crystal; space group; functional; E_form [eV atom⁻¹]
thorium ruthenium selenide ThRuSe3; Pnma; r2SCAN+rVV10; -1.28
sodium lithium zinc chloride NaLiZnCl4; I-4; r2SCANh; -1.78
intermetallic Ni2PdBe2; I4/mmm; r²SCAN; -0.37
lanthanum magnesium gold antimonide LaMgAuSb2; P3m1; r2SCAN+rVV10; -0.81
Lu4Os3Ga5; Amm2; GGA-PBE; -0.49
intermetallic MnRuOs3; P2/m; r²SCAN; -0.02
stannite copper magnesium tin sulfide; -; r2SCAN+rVV10; -0.73
cobalt palladium phosphide CoPdP; P4/nmm; GGA-PBE; -0.61
erbium molybdenum boride Er3Mo2B10; P6/mmm; GGA-PBE; -0.58
intermetallic ScPtAl; P-62m; r²SCAN; -1.20
BiHgO2Br; C2/c; r2SCAN+rVV10; -0.94
W3Se2Br12; C2/m; r2SCAN+rVV10; -0.55
Na2CdO2; Pnma; r²SCAN; -1.33
Na2ZnSiSe4; C2; r²SCAN; -0.94
rubidium lutetium indium bromide Rb2LuInBr6; P2_1/c; r2SCAN+rVV10; -1.79
Nb3Ni3SiB2; P-62m; r²SCAN; -0.58
Fe2V3O8; Cm; r2SCAN+U; -2.18
PbZnOF2; Cmcm; r2SCAN+rVV10; -2.13
Ba2NiWO6 (barium nickel tungstate); Fm-3m; r2SCAN+U; -2.62
MoS2Br12; C2/m; r2SCAN+U+rVV10; -0.22
intermetallic Li13Pd3; P4/mmm; r²SCAN; -0.20
lithium nickel aluminum oxide Li2NiAl2O5; Cm; r²SCAN; -2.58
potassium tungsten fluoride KWF7; R3m; HSE; -2.84
NbOs2; P63/mmc; r²SCAN; 0.07